Calculated properties

Formula & Symmetry & System & Method & Remark & Result \\
\hline
Mo$_{3}$S$_{7}$TaTe & P3m1 & neutral Mo interstitial, 36-atom cell, μ$_{i}$ = μ$_{i}$(pure element) & GAM & doubtful: it includes the strain energy of another functional's geometry & formation energy E$_{f}$ 3.5 eV \\
FeGe$_{2}$RuSr & I$\bar{4}$m2 & - & r2SCAN+rVV10 & - & N(E) within ~0.4 eV of E$_{F}$ 0.458 states/eV per atom; near-E$_{F}$ spin polarization -14.87 %; largest on-site spin moment 2.662 Bohr magnetons \\